First-principles data

formula & space group & method & calculated band gap [eV] \\
\hline
NbNOF$_{6}$ & P4$_{2}$cm & HSE & 5.39 \\
Li2C2O4 & P21/c & HSE & 5.10 \\